Simulation summary

compound  functional  remark  interlayer binding energy [meV Å⁻²]  interface spacing [Å]  interfacial dipole step ΔV [eV]
SnS on BiTeI  r2SCAN+rVV10  unreliable, as it has next to no gap  14.0  3.51  -0.0121
ZrS₂/ZrSeS heterobilayer  r2SCAN+rVV10  -  13.5  3.30  0.00902
Mo0.25W0.75Te2 on PtTe2  r2SCAN+rVV10  -  15.7  3.83  -0.112
WTe₂/MoTe₂ heterobilayer  r2SCAN+rVV10  -  17.1  3.90  -0.0478
WSi₂N₄/WTeSe heterobilayer  r2SCAN+rVV10  -  19.6  3.42  -0.133
WSeTe/InSe heterobilayer  r2SCAN+rVV10  -  14.3  3.72  -0.100
PtSSe on SnSb2Te4  r2SCAN+rVV10  -  15.3  3.46  0.158
SnS2 on antimonene  r2SCAN+rVV10  unreliable, as it has next to no gap  11.5  3.61  0.0495
PbO on GaS  r2SCAN+rVV10  -  10.6  3.67  -0.0103
Bi₂Te₂S/PtSe₂ heterobilayer  r2SCAN+rVV10  -  14.5  3.47  -0.0141
HfSe₃/ZrSSe heterobilayer  r2SCAN+rVV10  -  15.2  3.50  -0.124
InOCl on Cu2WS4  r2SCAN+rVV10  -  8.91  3.29  -0.0216
YOI on ZrSeS  r2SCAN+rVV10  -  11.8  3.59  -0.0873
PtTe₂/HfSe₂ heterobilayer  r2SCAN+rVV10  unreliable, as it has next to no gap  14.5  3.57  -0.150
MgBr₂/MoSTe heterobilayer  r2SCAN+rVV10  -  12.3  3.82  -0.0831
PtTeS/MoSeS heterobilayer  r2SCAN+rVV10  -  16.5  3.25  0.114